First-principles data

rVV10 gives Cd1 Mg5 S6 [Cm, no. 8] (remark: doubtful: it includes the strain energy of another functional's geometry) an energy of mixing from CdS and MgS in the F-43m structure of 0.197 meV/atom.